Calculated properties

Calculations on the arsenic vacancy near the interface between Al2O3 and Ga-terminated GaAs(001) (4.7 Å into the GaAs from interface 1, the upper cation-terminated (001) face of GaAs against Al2O3, at a site bonded to 4 Ga, Fermi level at the VBM of GaAs, against grey As) with HISS (remark: one site in one model; the defect moves or rebonds away from this site; not checked against measurements) yield an E^f (q = -2) of 6.51 eV and an E^f (q = -3) of 7.24 eV.
With rev-vdW-DF2, we obtain for H adsorbed on Mo(111) (H coverage 15.5 atoms/nm² (8 per cell), most weakly bound adatom at its most stable site, the rest staying adsorbed) a vertical offset of H above the highest atoms of the clean substrate of 1.02 Å, a closest hydrogen–molybdenum contact distance of 1.86 Å, a H-to-nearest-H distance of 2.07 Å, a distance d_H–H to the nearest neighbouring H of the overlayer of 2.07 Å and a net Bader charge of H of -0.36 e.
Calculations on the aqueous cleavage of the Si-C bond of Si(OH)2-CH2 in the ring Si(OH)2CH2(SiH2CH2) (a cluster model of SiC or SiCO) by acid hydrolysis with H3O⁺ (dissociative alternative pathway (not the lowest found), 3 added explicit waters, etchant concentration 1 M) with LC-ωPBE-D3(BJ)/SMD//B3LYP-D4 (remark: this method missed its lab check; rough, as a constrained structure stands in for a saddle; probably too high, as the hydronium must stay beside the bond) yield an overall free-energy barrier ΔG‡ (25 °C, largest climb from the reactants or any earlier minimum) of 116.9 kJ mol⁻¹.
With r2SCAN, we obtain for a Ga atom (bonded to 5 O; 3.35 Å from the defect) at interstitial H (charge +1; as a hydroxyl; nearest metals Zn at 2.5 Å, In at 2.7 Å, Zn at 2.7 Å, In at 2.8 Å and Ga at 3.1 Å) in amorphous In-Ga-Zn oxide (In:Ga:Zn = 2:3:1) (remark: such values missed their lab check; a learned potential made the glass; includes a lasting rearrangement of the glass) a C_Q(⁷¹Ga) of -12.6 MHz and an electric-field-gradient (EFG) asymmetry η of 0.51.
With PBEsol, we obtain for the band of the bend of OH bonded to In and Zr (the 3rd highest in wavenumber of 3 such; one mode per cell) at the reacting site after the step O-ZrCl3* + H2O → O-ZrCl2(OH)* + HCl (earlier: ZrCl4 binds at O-H and loses Cl as HCl) on amorphous InGaZnO4 with 6.9 OH per nm² (1.2 nm² cell) (remark: not checked against measurements; one small patch, and a learned potential made the glass; other bonds also changed, which the equation doesn't show; the product may have lower forms) an IIR per cell (E ⊥ surface) of 14 km/mol.
Calculations on 3C-SiC (F-43m) with Tl on 1.56% of the Si sites (7.6×10²⁰ cm⁻³) (periodic array of neutral dopants, at the undoped r2SCAN lattice, no spin-orbit coupling) with TASK on r²SCAN geometries (remark: not checked against measurements; its carriers are neither clearly free nor bound) yield a mag. moment/dopant of 0.97 Bohr magnetons, a Tl magnetic moment of 0.07 Bohr magnetons and a mag. moment on the atoms bonded to Tl of 0.28 Bohr magnetons.
With r²SCAN+rVV10, we obtain for an unsupported w-ZnO(11-20) film (P6_3mc, 10 cation layers) (1 O replaced by 2 Cl apiece on each surface per 29 Å² cell) (remark: not checked against measurements) a surface energy γ (mean of both faces, relative to the crystal and free HCl and H2O at 0 K) of 0.20 J/m², an energy relative to the bulk wurtzite (P63mc) phase and free HCl and H2O at 0 K of 36.6 meV per cation, a total-energy change per oxygen atom of the bare film replaced by 2 Cl, with uptake of HCl and release of H2O (exothermic if negative) of -2.085 eV, a magnitude of the vacuum-level offset between the two faces of 0.01 eV and a ΔIP vs. bare film (bulk VBM reference, mean of both surfaces) of 0.28 eV.
With transition-state theory on HSE06-D3(BJ)//r²SCAN+rVV10 with a ωB97M-V cluster correction, we obtain for the etch step (*N)SnF3 + HCl(g) → *NH + SnClF3(g) (HCl breaking the last Sn-N back bond; once the site has reacted with 2 HF; Sn in place of the reacting Si atom; the site also has a dative bond to *NH; the site also has a dative bond to *NH2) on β-Si3N4(0001) with NH2 and NH coverages of 6.0 and 6.0 nm⁻² (in-plane cell area of 1.50 nm²) (remark: r2SCAN+rVV10 missed its lab check on barriers; a higher saddle may lie on the way; a proton is already shared or passed in the adsorbed state; the products lie above the transition state; the saddle covers only a later part of the step) a log10 k (k in s⁻¹, reaction from the adsorbed state, 25 °C) of -9.3, a log10 k (k in s⁻¹, reaction from the adsorbed state, 250 °C) of 0.2 and a log10 k (k in s⁻¹, reaction from the adsorbed state, 600 °C) of 5.3.
With rev-vdW-DF2 + harmonic transition-state theory, we obtain for near-surface diffusion of atomic Si into the Nb(110) slab (1.6 Si per nm², inward diffusion, most stable site on the surface to most stable site at 2.15–4.3 Å depth) (remark: not checked against measurements; a lower route may have been missed; the saddle leads to a state with a displaced host atom) a log10 k (k in s⁻¹) at 200 °C of -25.3, a log10 k (k in s⁻¹) at 300 °C of -18.7 and a log10 k (k in s⁻¹) at 400 °C of -14.1.
Calculations on N on O's site next to Zn on Ga's site in beta-Ga2O3 [C2/m] (charge +2, spin 1, on the Ga site with 4 O at a mean 1.84 Å and the O site with 3 Ga at a mean 1.91 Å, about C1 symmetry) with r²SCAN on HSE06 geometries (remark: the ground state is unsure) yield a spin population summed over all Ga atoms of 0.05 electrons, a spin population summed over all N atoms of 1.29 electrons, a spin population summed over all O atoms of 0.61 electrons and a spin population summed over all Zn atoms of 0.05 electrons.
With LAK on r²SCAN geometries, we obtain for an O atom (bonded to 2 In and 2 Ga; 3.68 Å from the defect) at interstitial H (charge +1; as a hydroxyl; nearest metals Ga at 2.4 Å, In at 2.6 Å, In at 2.7 Å, Zn at 2.8 Å and In at 3.0 Å) in amorphous 3:1:1 indium-gallium-zinc oxide (remark: such values missed their lab check; a learned potential made the glass) a ¹⁷O QCC (C_Q) of 2.60 MHz.
Calculations on a Zn atom (bonded to 4 O; 3.07 Å from the defect) at interstitial H (charge -1; as H on metal; nearest metals Zn at 1.6 Å, Zn at 1.8 Å, Ga at 2.5 Å, Zn at 3.1 Å and Zn at 3.3 Å) in amorphous 1:3:6 indium-gallium-zinc oxide with r2SCAN (remark: such values missed their lab check; a learned potential made the glass; usually not the lowest form at this charge) yield a QCC C_Q for Zn-67 of 23.6 MHz and an electric-field-gradient (EFG) asymmetry η of 0.44.
Calculations on strontium and tantalum co-doped o-Hf0.5Zr0.5O2 (Pbcn), dopant contents 3.12% Sr and 6.25% Ta of cation sites (0 GPa, Zr15Hf14Ta2SrO64 quasirandom supercell, single configuration) with r²SCAN+rVV10 (remark: not checked against measurements) yield an energy relative to the polar orthorhombic Pca2_1 phase of 79.7 meV per formula unit.
With r2SCAN, we obtain for N-decorated O vacancy near the interface of amorphous ZrO2 on amorphous Al2O3 (0.1 Å into the a-Al2O3 from interface 1) (remark: one site in one model; the glass itself may hold the carrier; the passivant doesn't stay bonded at the defect; includes a wider rearrangement of the stack; an unsure charge correction; its depth differs with its charge; the same calculation in HSE06 missed its lab check) a thermodynamic charge-state transition energy (+5/+2) measured from the valence band top of amorphous ZrO2 of 0.26 eV.
Calculations on the reaction Zr(C2H5)2* + F* + C2H6(g) → Zr(C2H5)3* + HF(g) at a top Zr atom (originally bonded to 6 F) on β-ZrF4(-111) (1.80 nm² cell) with r²SCAN+rVV10 (remark: not checked against measurements) yield a reaction energy of the ligand uptake step of 3.33 eV.
With ωB97M-V//r²SCAN+rVV10, we obtain for the reaction O-H* + AlMe2(OiPr) → O-AlMe(OiPr)* + CH4 (first ligand exchange) on Ge(100)-2×1 covered by OH and H (one each per dimer), same-side OH arrangement along the dimer row (surface supercell of 1.28 nm²) (remark: not checked against measurements) an adsorption energy before reaction (negative if bound) of -1.97 eV, a reaction energy from separated reactants to separated products of -2.05 eV, an energy of reaction from isolated reactants to isolated products, at the best site identified of -2.69 eV, a reaction energy from separated reactants to adsorbed products, before desorption of -2.26 eV and a desorption energy of the volatile product of 0.21 eV.
Calculations on the cleavage of the Ga–N bond by H3PO4 in water for the Ga(NH2)2(NH3)-NHGa(NH2)2(NH3) cluster model of GaN (3 additional explicit H₂O, etchant at 1 mol L⁻¹, path starting with binding of the new group at the metal center) with r²SCAN-D4/SMD//B3LYP-D4 (remark: this method missed its lab check; the metal has fewer neighbors than in many solids, so may react far more easily than its film; the metal may hold too few waters; ωB97M-V's barriers on metals are below measured ones; forms with a further bridge, which can be much lower, were left out) yield an overall free-energy barrier ΔG‡ (25 °C, largest climb from the reactants or any earlier minimum) of 42.3 kJ mol⁻¹ and a log₁₀(k_TST/s⁻¹) per bond (25 °C, [etchant] = 1 M) of 5.4.
Calculations on a C atom (in a molecule with no bond to the surface; bonded to H, 2 C and Hf; one of 10 alike) of intact adsorbed HfCp2Me2 on hydroxylated α-cristobalite SiO2(101) (single silanols, 4.9 OH/nm²) (surface concentration Γ = 0.61 nm⁻²) with PBEsol ΔSCF on r²SCAN+rVV10 geometries (remark: its lab check passed, but had no case like this) yield an EB(C 1s) (adsorbate-free surface E_vac = 0, calibrated to one experimental line) of 289.82 eV.
With HSE06, we obtain for interstitial O near the interface of amorphous Al2O3 on β-Ga2O3(-201) (0.7 Å into the β-Ga2O3 from interface 1, bonded to 3 Ga at charge +1, bonded to 3 Ga at charge -2) (remark: one site in one model; a metastable level; not converged with the cell's size; its depth differs with its charge; this method missed its lab check; includes rebonding) a vertical level above valence band of β-Ga2O3 (charge -1 to -2) of 5.13 eV, a Franck-Condon relaxation energy in charge state -2 after the vertical transition from -1 of 2.38 eV, a vertical level above valence band of β-Ga2O3 (charge -2 to -1) of 0.98 eV, a Franck-Condon relaxation energy in charge state -1 after the vertical transition from -2 of 1.77 eV and a ΔQ = (Σ mi ΔR_i²)^½ between charge states -1 and -2 of 4.8 amu^½ Å.
With ωB97M-V//ωB97X-D3(BJ), we obtain for gaseous TiCl3(thf) (name: trichloro(tetrahydrofuran)titanium) (remark: not checked against measurements) an adiabatic ionization energy of 7.23 eV.
With harmonic transition-state theory on optB88-vdW//rev-vdW-DF2, we obtain for HCOOH* → HCOO* + H* on Ru(0001) with 1.3 chd per nm² (1.59 nm² cell, chd: 1,3-cyclohexadiene) (remark: the same calculation in rev-vdW-DF2 missed its lab check on clean surfaces' barriers; the search may have missed a lower arrangement of the layer) a log10 of the forward rate coefficient in s⁻¹ at 200 °C of 12.7, a log10 of the forward rate coefficient in s⁻¹ at 300 °C of 12.8, a log10 of the forward rate coefficient in s⁻¹ at 400 °C of 12.8 and a log10 of the site-normalized backward rate constant in s⁻¹ at unit coverages, 300 °C of 2.7.
Calculations on wurtzite GaN with P on 2.08% of the anion sites (stress-free, Ga48PN47 cell, single domain) with r²SCAN+rVV10 (remark: not checked against measurements) yield an elastic constant C11 of 357 GPa, an elastic constant C12 of 134 GPa, an elastic constant C13 of 96 GPa, an elastic constant C33 of 396 GPa and an elastic constant C44 of 95 GPa.
Calculations on monoclinic P21/c HfO2 co-doped with Ba (6.25%) and Ta (12.5%) on the cation sublattice (0 GPa, Hf26Ta4Ba2O64 quasirandom supercell, single configuration) with HSE06 on r²SCAN+rVV10 geometries (remark: not checked against measurements) yield a theoretical energy band gap (counting any defect levels) of 4.94 eV.
Calculations on cyclo[C(CH3)(SiH3)CHCHCHCH] on ZrSi2(021), Si-terminated, axes c < a < b with rev-vdW-DF2 (remark: this method missed its lab check) yield an adsorption energy E_ads (negative = bound) of -1.33 eV and a formation energy relative to CH4(g), SiH4(g) and H2(g) of 5.27 eV.